Computed values

We ran PBE0-D3(BJ) on the gas-phase reaction Zr(OH)(OMe)3 → Zr(OH)(OMe)2 + OMe (remark: not checked against measurements) and found that its bond dissociation enthalpy (BDE) at 298 K is 447.8 kJ/mol and its reaction entropy at 298 K and 1 bar is 166 J/(mol K).
We ran r2SCAN molecular dynamics on the recoil ejection of SiCl from the surface of H-passivated Si(100)-2×1 (one H on every dimer atom) after H-to-Cl exchange at an areal density of 6.8 nm⁻² (single 9.526 eV recoil event, entire SiCl fragment knocked perpendicularly away from the surface, initially held by 3 Si–Si bonds with its Si atom 1.94 Å lower than the highest atom, lateral cell area 1.18 nm², 0 K) and found that its kinetic energy of SiCl along the surface normal at t = 120.21 fs is 0.82 eV and its kinetic energy of SiCl along the surface normal at t = 153.44 fs is 0.59 eV.
We ran r2SCAN-D4//ωB97X-D3(BJ) on the gas-phase silylation Ni(CH2CHCH2)Cp + SiH4 → Ni(SiH3)Cp + CH3CHCH2 (remark: not checked against measurements) and found that its activation enthalpy at 298 K relative to the separated reactants on the triplet surface is 107.0 kJ/mol.
When the reaction [C5H7O2]* + Ru(tmm)(CO)3 → [C5H7O2]Ru(tmm)(CO)2* + CO (Ru(tmm)(CO)3 = tricarbonyl(trimethylenemethane)ruthenium) at a full inhibitor layer of acetylacetone (enol) (bound by Hacac + NH2* → C5H7O2* + NH3; 3.4 per nm²) on a-Si3N4 with 4.3 NH2/nm² and 4.3 NH/nm² (A = 1.16 nm², P = 10 Pa) is calculated with transition-state theory on HSE06-D3(BJ)//r2SCAN+rVV10 (remark: not checked against measurements; its edge-sharing tetrahedra may be unusually reactive; one patch of a glass that a learned potential made; the slab has a lower form; with estimated vibrations), the Ea,des of the gaseous product at 250 °C (Arrhenius) is 0.12 eV and the lg(k_des/s⁻¹) for gaseous product desorption, T = 250 °C is 12.5.
When zinc blende ZnO (under no external stress) is calculated with HSE06 on r2SCAN+rVV10 geometries (remark: this method missed its lab check), the computed energy band gap is 2.4 eV.
We ran r2SCAN+rVV10 on monoclinic (P21/c) ZrO2 with Cr on 12.5% of the cation sites and compensating vacancies on 3.12% of the O sites (stress-free, one quasi-random Zr28Cr4O62 cell) and found that its direction-averaged clamped-strain static permittivity is 18.9, its lowest principal static κ at fixed strain is 16.0, its intermediate principal low-frequency dielectric constant at constant strain, ionic plus electronic is 19.6 and its largest eigenvalue of the static dielectric tensor at fixed strain is 21.1.
When the reaction HCl(g) → HCl(surface, split or whole) on initially clean amorphous InGaZnO4 after adsorption of 7.7 HCl/nm² (1.16 nm² slab cell) is calculated with r2SCAN+rVV10 (remark: not checked against measurements; a rebuilt layer, which a real surface needn't reach; one patch of a glass that a learned potential made), the mean reaction energy between zero coverage and this coverage is -1.76 eV and the mean energy change of the reaction on going from 6.0 nm⁻² to this coverage is -1.08 eV.
When the Lu–Au pair (neutral atoms, isolated) (vs. Ecm, classical scattering on the repulsive part of V(r), lowest state found) is calculated with scalar-relativistic r2SCAN (remark: not checked against measurements), the momentum-transport cross section for collisions at 100 eV is 5.33 Å², the momentum-transport cross section for collisions at 300 eV is 3.57 Å², the momentum-transport cross section for collisions at 1000 eV is 2.16 Å² and the momentum-transport cross section for collisions at 3000 eV is 1.28 Å².
When the surface reaction Ta(NH)Br2* → TaBr2* + NH* on the N termination of ε-phase TaN(10-11) is calculated with optB88-vdW//rev-vdW-DF2 (remark: the same calculation in rev-vdW-DF2 missed its lab check; the saddle has no imaginary mode on a rigid slab), the reaction barrier measured from the adsorbed reactant is 1.05 eV.
We ran r2SCAN + Landauer transport on Ag on the Al site at the (101)[010] symmetric tilt grain boundary of θ-CuAl2 (solute coverage 4.34 atoms/nm²) (remark: this method missed its lab check on pure metals' clean boundaries; a lower structure of the clean boundary exists; may not be converged) and found that its additional specific resistance due to the solute is 0.009 fΩ m², its AR is 0.678 fΩ m², its electron reflection coefficient R (mean) is 39.8 % and its conductance per area from the Landauer formula is 0.5878 ×10¹⁵ S/m².
We ran HISS on a near-interface As dangling bond backed by Al, Ga and In (one each) in an Al2O3 on As-terminated In0.5Ga0.5As(001) stack (1.1 Å into the In0.5Ga0.5As from interface 1, the upper As-terminated (001) face of In0.5Ga0.5As against Al2O3, total charge 0, reaction: among the atoms of As• + HF, a step that breaks F-H and forms As-H) (remark: one path at one site in one model; a more direct path may be much lower; not checked against measurements) and found that its forward barrier height is 0.08 eV and its barrier height for the reverse reaction is 0.89 eV.
We ran transition-state theory with Eckart tunneling on r2SCAN-D4//ωB97X-D3(BJ) on the gas-phase ligand exchange Ru(C2H5)Cp(CO)2 + Si2H6 → RuHCp(CO)2 + CH3CH2SiH2SiH3 (remark: not checked against measurements; part of the path wasn't followed, so the barrier may be higher) and found that its base-10 logarithm of the limiting high-pressure rate constant k∞ in cm³ molecule⁻¹ s⁻¹ at 100 °C is -37.8, its base-10 logarithm of the limiting high-pressure rate constant k∞ in cm³ molecule⁻¹ s⁻¹ at 200 °C is -33.0, its base-10 logarithm of the limiting high-pressure rate constant k∞ in cm³ molecule⁻¹ s⁻¹ at 300 °C is -29.8 and its base-10 logarithm of the limiting high-pressure rate constant k∞ in cm³ molecule⁻¹ s⁻¹ at 400 °C is -27.5.
We ran r2SCAN on r2SCAN+rVV10 geometries on a C atom (in C4H10Ga; bonded to 2 H, C and Ga; one of 2 alike) of reacted GaEt3 (split into C4H10Ga (on Ru) and C2H5 (on Ru)) on (2×2)-O_hcp/Ru(0001) at θ_O = 0.25 (adsorbed at an areal density of 0.99/nm²) (remark: other products may be lower) and found that its Bader charge on C in the ground state is -0.31 e, its Bader atomic charge q(C) in the core-hole final state, hole charge counted is -1.16 e and its ΔN_Bader of the adsorbate (core-hole state minus ground state, overestimates charge transfer) is 0.63.
We ran scalar-relativistic PBE0 on an isolated pair of neutral Mn and Xe atoms (lowest electronic state found, relative to the separate atoms) (remark: not checked against measurements) and found that its E_int at R = 2.2 Å is 2.506 eV, its E_int at R = 2.4 Å is 1.516 eV, its E_int at R = 2.6 Å is 0.956 eV, its E_int at R = 2.8 Å is 0.604 eV, its E_int at R = 3 Å is 0.375 eV and its E_int at R = 3.25 Å is 0.198 eV.
When the reaction B-N + H2 → B-H + H-N of one molecule with one B-N bond in amorphous sp² network of BN (at one 1.51 Å bond picked for a low transition state and for a low product, with the attacked B bonded to 3 N, and the leaving N to 3 B at angles of 105° and 135° to the bond, with the molecule beside it, before it reacts) is calculated with r2SCAN+rVV10 (remark: the glass is a bond-switching model), the B(attacked)–N(leaving) distance is 1.51 Å, the distance from the molecule-derived attacking H to the attacked B site is 2.33 Å, the distance between the molecule's attacking and transferred hydrogen atoms is 0.75 Å and the d(N_leaving–H_transferred) is 3.00 Å.
We ran transition-state theory on rev-vdW-DF2//r2SCAN+rVV10 on the reaction [C6H5N]H* + GaCl3 → [C6H5N]GaCl2* + HCl at a full inhibitor layer of aniline (bound by aniline → C6H6N* + ½ H2; 2.6 per nm²) on bare Mo(110) (1.54 nm² cell, gas at 10 Pa) (remark: not checked against measurements; from a constrained structure, not a true saddle; the true top may be higher; with estimated vibrations) and found that its Arrhenius Ea of the reaction from the adsorbed state at 250 °C is 1.98 eV, its log10 of the forward rate constant from the adsorbed state (s⁻¹) at 250 °C is -5.9 and its log10 of the probability of reaction per gas-surface collision at 250 °C is -11.3.